AlPd6Ta in P4/mmm, +1% uniaxial strain along [001] by EAM (force field) -> volume 15.5 Å³ per atom
HfTaTe6Zr in P3m1 by r2SCAN+D3(BJ) -> volume 29.4 Å³ per atom